First-principles data

[r²SCAN+D3(BJ)] CaGe2O5 in Pbam, Sn dopant on a Ca site, 1 in 4: energy of substitution = 6.08 eV
[PET-MAD-S 1.6 (machine-learned potential)] Na2CdSiSe4 in I-42m: G_Hill = 14.41 GPa, E_VRH = 37.28 GPa, c11 = 41.39 GPa, c12 = 24.02 GPa, c13 = 13.95 GPa, c33 = 92.16 GPa
[r²SCAN+rVV10] CoOsF6(11-20) surface in R-3, 5.2 Å film: maximum spin magnetic moment on a single atom = 2.616 μB
[mBEEF] SrRh6As4 in P-6m2, Si substituting for As (9-fold site), 1 in 12: DOS within ~0.4 eV of EF = 0.445 states/eV per atom
[WC] Ag2BiSbF8 in I4/mmm: highest Γ-point phonon frequency of the simulation cell = 403.2 cm⁻¹
[r²SCAN+D3(BJ)-ATM] Sc5SiTe4(100) surface in I4/m, 18.2 Å film: E_vac − EF = 3.21 eV
[DFT (PBEsol)] Ta2NbIn2Se6 in R32: enthalpy of formation = -0.75 eV per atom
[DFT-LDA] Mg5Cu(10-10) surface in P-62m, 4.6 Å film (remark: doubtful: it includes the strain energy of another functional's geometry): surface energy per unit area = 0.87 J m-2
[PET-OMat-S (machine-learned potential)] L12 TiPt3 in Pm-3m, Mo dopant on a Ti site, 1 in 8: energy of substitution = 3.01 eV
[HSE06 hybrid DFT] Ti3NbRu4(110) surface in P4/mmm, 10.8 Å film: E_vac − EF = 4.60 eV
[DFT (PBEsol)] AgCu3Al2 in P3m1: lowest optical phonon frequency at Γ (imaginary shown as negative) = 52.15 cm⁻¹
[PBEsol+D3] Na2InGaS4 in I-4: conduction-band effective mass = 0.32 m0
[r2SCAN meta-GGA] Zr2TiVN4 in R3m, Cr dopant on a vanadium site, 1 in 4 (remark: doubtful: the cells may be in different spin or electronic states, so their differences needn't come from the stated change): DOS within ~0.4 eV of EF = 0.403 states/eV per atom
[r2SCAN meta-GGA] Mg2La3Au3Sn in Amm2: DOS within ~0.4 eV of EF = 0.602 states/eV per atom
[DFT (PBEsol)] CaHOAt(010) surface in C2/m, 10.4 Å film: surface energy per unit area = 0.34 J m-2
[r2SCAN meta-GGA] Sc3BC3 in P4/mmm, neutral vacancy on the B sublattice, 28-atom cell, from the pure elements: defect formation energy = 2.38 eV
[r²SCAN+D3(BJ)] SiSbTe3 in R-3, sheet, 1 layer: ionization potential = 5.11 eV
[PBEsol+DMFT] V2CdCl6 in C2/m, 2D sheet, 1 layer (remark: not the ground state): maximum PM-phase persistent d-shell moment = 2.972 μB, largest instantaneous d-electron local moment = 3.047 μB
[HSE06 hybrid DFT] Mg2AgGaS4 in Fmm2: onset energy of strong light absorption (abs. coeff. 10/μm) = 4.427 eV, 589 nm reflectivity = 14.03 %, index of refraction at 589 nm = 2.198, imaginary part of the refractive index at 589 nm = 0.000, index of refraction at 193 nm = 2.652, imaginary part of the refractive index at 193 nm = 0.931
[PBEsol+D3(BJ)] SrAu2Zn2(100) surface in I4/mmm, 6.3 Å film (remark: doubtful: it includes the strain energy of another functional's geometry): surface energy per unit area = 1.45 J m-2
[DFT-LDA] MgTaPt2, (110) slab, about 12 Å thick: E_vac − EF = 4.70 eV
[r2SCAN meta-GGA] V2CoPd in P4/mmm, Ag substituting for Pd, 1 in 8: energy of substitution = 1.30 eV
[MACE-MPA-0+D3(BJ) (machine-learned potential)] Ga4Al2PAs5 in R3, N substituting for P, 1 in 4: energy of substitution = 0.93 eV
[r2SCAN meta-GGA] calcium thiosilicate (Ca2SiS4) in Fddd, Ag dopant on a Ca site, 1 in 8 (remark: doubtful: the result may have an error that comes from the set-up or the analysis): average distance from the dopant site to its 6 nearest neighbors = 2.815 Å